Simulation summary

When Zn(C₂NF₃)₂(AsF₆)₂ in P2₁/c is calculated with r2SCAN+rVV10, the pressure coefficient of the band gap dE_g/dP is -20.1 meV/GPa, the theoretical volume deformation potential of the band gap aV is 0.30 eV, the theoretical rate of change of the minimum vertical gap with the natural logarithm of volume is 0.33 eV and the hydrostatic bulk modulus is 15.1 GPa.
We ran r2SCAN on EuMnOsP₂ in I4̄m2 and found that its europium 5d density of states at the Fermi energy per eV per europium atom is 0.43, its europium 4f density of states at the Fermi energy per eV per europium atom is 0.53, its manganese 3d density of states at the Fermi energy per eV per manganese atom is 0.51, its osmium 5d density of states at the Fermi energy per eV per osmium atom is 0.51 and its phosphorus 3p density of states at the Fermi energy per eV per phosphorus atom is 0.22.